r2SCAN+rVV10 predicts that melt-quenched amorphous TiO<sub>2</sub>-doped HfO<sub>2</sub> (24 mol% TiO<sub>2</sub>) (remark: a learned potential made the glass) has a mean Born charge of Hf of 5.12 e, a mean Born charge of O of -2.53 e and a mean Born charge of Ti of 4.91 e.

r2SCAN+rVV10 predicts that amorphous Bi21Si10Te69 oxide (remark: a learned potential made the glass) has a density of 5.93 g/cm^3.